First-principles data

clean cubic TaN(100) in a distorted geometry, surface Ta atom (bonded to 5 N, and to O of the adsorbate; 0.7 Å below the adsorbate-free surface's top heavy atom; one of 2 alike) beside intact adsorbed hexafluoroacetylacetone (enol), surface coverage 0.65 nm⁻² | r2SCAN on r2SCAN+rVV10 geometries (remark: the thin slab distorts; the surface is metastable, as it has a lower form) | ground-state Bader charge of Ta 1.97 e | QTAIM charge of Ta in the presence of the core hole, including the hole's charge 1.47 e | max–min spread in initial-state Ta 4f7/2 chemical shifts among like atoms 0.06 eV